HSE predicts that MgScPt in I4mm has a Debye temperature Θ_D from the average sound velocity of 293.3 K.
BEEF-vdW predicts that Y4AsP2Se in P2/m has a Debye temperature Θ_D from the average sound velocity of 384.8 K.
GGA-PBEsol gives Re2CoSn3 in Cmmm a Debye temperature Θ_D from the average sound velocity of 306.8 K.
GGA-PBEsol predicts that Hg3SSe2 in Cc has a Debye temperature Θ_D from the average sound velocity of 151.2 K.
LDA predicts that YGaN2 in P-4m2 has a Debye temperature Θ_D from the average sound velocity of 336.0 K.
GGA-PBEsol gives CrRh in P4/mmm a Debye temperature Θ_D from the average sound velocity of 573.6 K.
HSE predicts that TaTiMo2P4 in Pmm2 has a Debye temperature Θ_D from the average sound velocity of 577.5 K.
GGA-PBEsol gives Ta2NbPt in Fm-3m a Debye temperature Θ_D from the average sound velocity of 307.0 K.
PET-OMat-S (machine-learned potential) predicts that Mg4Nb2Pd3Au3 in I4/mmm has a Debye temperature Θ_D from the average sound velocity of 278.2 K.
GGA-PBEsol predicts that SrCO3 in R3m has a Debye temperature Θ_D from the average sound velocity of 405.9 K.
HSE predicts that Zr2InGa in P4/mmm has a Debye temperature Θ_D from the average sound velocity of 337.7 K.
MACE-MPA-0 (machine-learned potential) gives Hg4O2TeS in Cm a Debye temperature Θ_D from the average sound velocity of 116.2 K.